Simulation summary

Compound & Symmetry & Case & Functional & Remark & Result \\
\hline
a-Ga-Zn-O (cation ratio Ga:Zn = 5:1) & - & O atom (of those within 4 Å) whose 1s level changes most at interstitial H (charge -1) & LAK ΔSCF on r²SCAN geometries & not checked against measurements; a learned potential made the glass; without the cell's charged background, about 0.2 eV higher per unit of positive charge; some sites include a lasting rearrangement of the glass; most sites probably have a lower form & site-averaged O 1s CLS (8 sites, site BE minus mean O BE in the defect-free film) -0.62 eV; O 1s core-level binding energy shift relative to the O average in the defect-free film (minimum over 8 sites) -0.98 eV; O 1s core-level binding energy shift relative to the O average in the defect-free film (maximum over 8 sites) -0.22 eV; ΔE_B(O 1s) averaged over the 3 sites with a first coordination shell of 2 Ga and 1 Zn, measured from the mean O value in the film without defects -0.83 eV; mean O 1s core-level binding-energy shift over the 5 sites bonded to 3 Ga (relative to the O mean in the defect-free film) -0.48 eV \\
ordered Hf0.5Zr0.5O2 & No. 7 & hafnium-site antimony (Sb_Hf), polar orthorhombic phase, Hf and Zr in alternate (001) planes, charge -1, atom: O with 2 Zr at 2.09 to 2.20 Å, 1 Hf at 2.10 Å and 1 Sb at 2.56 Å, 2.6 Å from the defect & r²SCAN ΔSCF & such values missed their lab check & O 1s XPS chemical shift vs. the equivalent site in the defect-free crystal -0.77 eV; O 1s core-level binding energy shift relative to the average over O sites in the perfect crystal -0.54 eV; O 1s BE shift due to initial-state effects, relative to the same lattice site in the pristine bulk -0.57 eV; final-state contribution to the O 1s core-level shift relative to the same site in the perfect crystal -0.20 eV \\
orthorhombic Hf0.5Zr0.5O2(100) on amorphous SiO2 & - & O atom (bonded to 2 Hf at 2.09 to 2.10 Å and 1 Zr at 2.21 Å; 2.5 Å from the defect's centre; 5.5 Å into the orthorhombic Hf0.5Zr0.5O2 from the interface) at an O vacancy (charge +2; 3.0 Å into the orthorhombic Hf0.5Zr0.5O2 from the interface) in a stack & PBEsol ΔSCF on HSE06 geometries & atoms' shifts narrowly missed their lab check; one small model of the interface; the alloy is an ordered stand-in & core-level O 1s binding-energy shift (relative to the mean line inside the orthorhombic Hf0.5Zr0.5O2 without the defect) 0.43 eV; initial-state part of the O 1s shift (relative to the mean line inside the orthorhombic Hf0.5Zr0.5O2 without the defect) 0.50 eV; O 1s ΔBE, final-state part (ref. mean line inside defect-free o-Hf0.5Zr0.5O2) -0.07 eV \\
amorphous SiO2 after drying, with 1.4 free OH/nm² and exposed, strained Si centers & - & O atom (in CH3O3S; bonded to S, and to Si of the surface) of reacted MeSO3H (split into CH3O3S (on Si) and H (on O)), adsorbed at a surface density of 0.69 × 10¹⁴ per cm² & PBEsol ΔSCF on r²SCAN+rVV10 geometries & not checked against measurements; one small patch, and a learned potential made the glass; the surface is metastable, as it has a lower form; other products may be lower & O 1s binding energy minus that of O bonded to S in gaseous CH3SO3H 0.86 eV \\
a-Al2O3 functionalized with OH at 7.2 groups/nm² & - & O atom (bonded to C, and to Al of the surface) of intact adsorbed acetic acid, adsorbed at a surface density of 0.90 × 10¹⁴ per cm² & PBEsol ΔSCF on r²SCAN+rVV10 geometries & not checked against measurements; one small patch, and a learned potential made the glass; the surface is metastable, as it has a lower form & ΔE_B(O 1s) relative to C-bonded O in AcOH gas -0.13 eV \\
wurtzite ZnO & P63mc & Na on Zn's site next to Si on Zn's site, charge +1, atom: O with 1 Si at 1.63 Å, 2 Zn at 2.07 to 2.09 Å and 1 Na at 2.26 Å, 1.6 Å from the defect & HSE06 ΔSCF on r²SCAN geometries & such values missed their lab check & change in oxygen 1s binding energy from its perfect-crystal value 1.51 eV \\
amorphous In-Ga oxide (In:Ga = 1:1) & - & random atom, defect-free & HSE06 ΔSCF on r²SCAN geometries & not checked against measurements; a learned potential made the glass & site-averaged O 1s CLS (32 sites, site BE minus mean O BE in the defect-free film) 0.05 eV; O 1s core-level binding energy shift relative to the O average in the defect-free film (minimum over 32 sites) -0.89 eV; O 1s core-level binding energy shift relative to the O average in the defect-free film (maximum over 32 sites) 1.09 eV; 1σ width of the O 1s core-level shift (CLS) distribution for 32 sites 0.48 eV; ΔE_B(O 1s) averaged over the 7 sites with a first coordination shell of 2 In and 1 Ga, measured from the mean O value in the film without defects -0.38 eV; ΔE_B(O 1s) averaged over the 6 sites with a first coordination shell of 2 In and 2 Ga, measured from the mean O value in the film without defects 0.44 eV \\
amorphous In-Ga-Zn oxide (In:Ga:Zn = 5:1:3) & - & O atom (neighbours Zn at 1.84 Å (which has 4 O), In at 2.07 Å (5 O), In at 2.12 Å (5 O); 3.06 Å from the defect) at an O vacancy holding one H (charge +1; as H on metal; the missing O was bonded to 3 In and 1 Zn; nearest metals In at 1.9 Å, In at 2.5 Å, In at 2.5 Å, Zn at 2.6 Å and In at 3.3 Å) & LAK ΔSCF on r²SCAN geometries & not checked against measurements; a learned potential made the glass; includes a lasting rearrangement of the glass; without the cell's charged background, about 0.2 eV higher per unit of positive charge & O 1s chemical shift in binding energy, referenced to the average of all O sites in the defect-free film -0.73 eV \\
HfO2/GaN(0001) & - & O atom (bonded to 3 Hf at 2.02 to 2.14 Å; 4.0 Å into the amorphous HfO2 from the interface at the Ga face (0001) of GaN) in a stack & PBEsol ΔSCF on HSE06 geometries & atoms' shifts narrowly missed their lab check; one small model of the interface & ΔE_B(O 1s) referenced to the average line position inside the a-HfO2 layer 0.03 eV; O 1s BE shift due to initial-state effects, relative to the average BE inside the a-HfO2 layer 0.03 eV; core-hole screening contribution to the O 1s shift with respect to the average line in the interior of the amorphous HfO2 0.00 eV \\
Al2O3 on Al0.25Ga0.75N(0001) & - & O atom (bonded to 1 Al at 1.87 Å and 2 Ga at 1.96 to 2.01 Å; 0.1 Å from the defect's centre; 1.5 Å into the Al0.25Ga0.75N from the interface at the Ga face (0001) of Al0.25Ga0.75N) at an N vacancy (charge +1; 1.5 Å into the Al0.25Ga0.75N from the interface at the Ga face (0001) of Al0.25Ga0.75N) in a stack & PBEsol ΔSCF on HSE06 geometries & atoms' shifts narrowly missed their lab check; one small model of the interface; the glass has partly ordered; includes a wider rearrangement of the stack; atoms move off their sites & O 1s BE shift vs. the same atom without the defect 0.40 eV; O 1s core-level shift in the initial-state approximation, with respect to the same atom in the absence of the defect 1.10 eV; O 1s ΔBE, final-state part (with defect minus without, same atom) -0.70 eV \\
amorphous phase of In-Ga-Zn-O with 4:2:3 cation stoichiometry & - & O atom (neighbours Zn at 1.94 Å (which has 4 O), Zn at 2.00 Å (5 O), Zn at 2.01 Å (5 O), In at 2.13 Å (5 O); 3.88 Å from the defect) at interstitial H (charge -1; as H on metal; nearest metals In at 1.7 Å, In at 2.1 Å, Zn at 2.9 Å, Ga at 3.0 Å and In at 3.1 Å) & HSE06 ΔSCF on r²SCAN geometries & not checked against measurements; a learned potential made the glass; usually not the lowest form at this charge; without the cell's charged background, about 0.2 eV higher per unit of positive charge & O 1s chemical shift in binding energy, referenced to the average of all O sites in the defect-free film -0.76 eV \\
amorphous phase of In-Ga-Zn-O with 2:2:1 cation stoichiometry & - & O atom (neighbours Ga at 1.93 Å (which has 6 O), In at 2.14 Å (6 O), In at 2.17 Å (5 O), In at 2.27 Å (6 O); 2.45 Å from the defect) at interstitial H (charge -1; as H on metal; nearest metals Zn at 1.9 Å, In at 1.9 Å, In at 2.1 Å, In at 3.2 Å and In at 3.3 Å) & r²SCAN ΔSCF & not checked against measurements; a learned potential made the glass; usually not the lowest form at this charge; without the cell's charged background, about 0.2 eV higher per unit of positive charge & O 1s chemical shift in binding energy, referenced to the average of all O sites in the defect-free film -0.48 eV \\